| formula | symmetry | system | theory | remark | activation energy for Nb-vacancy-mediated diffusion at equilibrium under Nb-rich conditions, referenced to the most stable site [eV] | activation energy for Nb-vacancy-mediated diffusion at equilibrium under N-rich conditions, referenced to the most stable site [eV] |
|---|---|---|---|---|---|---|
| Nb4N3 | I4/mmm | dissolved In, Δμ_i ≤ 0 and vacancy E_f ≥ 0 as the only bounds on the rich limits, no limits from other compounds | RPBE on r2SCAN geometries | the same calculation in r2SCAN missed its lab check; this route is in doubt | 4.44 | 3.07 |